DFT results

With r²SCAN+rVV10 shifted to the HSE06 gap, we obtain for C₁₅H₁₄BrN₂O₃V (Pc, monoclinic) a refractive index at 589 nm (at 29° from c) of 1.80, a refractive index at 589 nm (along b) of 1.96 and a refractive index at 589 nm (at 28° from a) of 2.07.